First-principles data

With r²SCAN+rVV10, we obtain for yttrium oxide iodide [P4/nmm] a mass density of 5.44 g/cm³, an energy relative to competing phases of -121 meV per atom and an atomisation energy per atom of 5.93 eV per atom. With DFT-r2SCAN, we obtain for holmium sesquisulfide [P6322] a mass density of 5.69 g/cm³ and an energy relative to competing phases of 136 meV per atom. In the lab, Ho2S3 (δ, P21/m) shows a density of 6.06 g/cm³. With DFT-PBE, we obtain for AgNa2As [Cmcm] a mass density of 4.05 g/cm³, an energy relative to competing phases of -58 meV per atom and an atomisation energy per atom of 2.31 eV per atom. With DFT-r2SCAN, we obtain for CdHf2N [P63/mmc] a mass density of 11.97 g/cm³, an energy relative to competing phases of 9 meV per atom, an atomisation energy per atom of 5.66 eV per atom and an electronic density of states at the Fermi level N(EF) of 0.33 per eV per atom. Calculations on AuFe2Mn [P4mm] with DFT-r2SCAN yield a mass density of 10.71 g/cm³, an energy relative to competing phases of 159 meV per atom, an atomisation energy per atom of 4.01 eV per atom and an electronic density of states at the Fermi level N(EF) of 0.49 per eV per atom. With DFT-PBE, we obtain for DyReB3 [P21/m] a mass density of 11.32 g/cm³, an energy relative to competing phases of 40 meV per atom and an electronic density of states at the Fermi level N(EF) of 0.32 per eV per atom. With r²SCAN+D4, we obtain for cupric iodide [C2/m] a mass density of 5.13 g/cm³ and an energy relative to competing phases of 108 meV per atom. Calculations on Th2ReTe [P63/mmc] with DFT-PBE yield a mass density of 10.86 g/cm³, an energy relative to competing phases of 142 meV per atom, an atomisation energy per atom of 6.14 eV per atom and an electronic density of states at the Fermi level N(EF) of 0.67 per eV per atom. Calculations on MnYPO [R-3m] with DFT-r2SCAN yield a mass density of 4.78 g/cm³ and an atomisation energy per atom of 5.56 eV per atom. With r²SCAN+rVV10, we obtain for ditellurium iodide [P4/mmm] a mass density of 6.31 g/cm³, an energy relative to competing phases of 145 meV per atom, an atomisation energy per atom of 2.08 eV per atom and an electronic density of states at the Fermi level N(EF) of 0.54 per eV per atom. Experiment gives Te2I (orthorhombic, Pnma) a density of 5.88 g/cm³. Calculations on Bi2Rb3Br9 [P321] with r²SCAN+rVV10 yield a mass density of 4.46 g/cm³, an energy relative to competing phases of 23 meV per atom and an atomisation energy per atom of 2.84 eV per atom. As measured, Bi2Rb3Br9 (phase not stated) has a density of 4.51 g/cm³ (single crystal). With r²SCAN+rVV10, we obtain for InHgTlTe4 [I-4] a mass density of 6.90 g/cm³, an energy relative to competing phases of 61 meV per atom and an atomisation energy per atom of 2.51 eV per atom.